[dielectric-dependent PBE0] amorphous Al0.6Ge0.4O1.7 on Si (remark: a learned potential made the glass; this method failed its lab check): calculated forbidden gap width of the dielectric = 6.772 eV
[r2SCAN meta-GGA] interface between ZrPd₃ and AlN(0001): interfacial energy = 2.16 J m-2
[HSE06 hybrid DFT] chlorine interstitial defect at the interface formed by GaAs on the (110) face of germanium, 2D concentration of 1.46×10¹⁴ atoms per cm²: energy of an interstitial in bulk Ge relative to the main interface site = 0.39 eV, energy of the interstitial configuration at the interface, measured from the primary interface site = 0.00 eV
[r²SCAN+rVV10] Co₂FeAl(100) on Cu₂ZnGeSe₄(001) (remark: this method failed a lab check: work of separation): work of separation W_sep = 2.16 J m-2
[r²SCAN+rVV10 with HSE06 band edges] NbGe₂(101̄1)/AlN(112̄0) contact (remark: this method failed a lab check: a barrier's change between two metals on one substrate): n-type Schottky barrier height = 2.57 eV, p-type Schottky barrier height = 3.07 eV
[r²SCAN+rVV10] Nb₃Te(100) on InSbS₃(001): closest atomic contact across the interface = 2.38 Å, interface dipole Δ = -0.93 eV
[r²SCAN with HSE06 band edges] FeAl on 3C-SiC(001) (remark: this method failed its lab check): n-type Schottky barrier height = 0.63 eV, p-type Schottky barrier height = 1.59 eV
[r²SCAN+rVV10] KH(100) on WSe₂(0001): work of separation W_sep = 0.26 J m-2, closest atomic contact across the interface = 3.48 Å, interface dipole Δ = -0.55 eV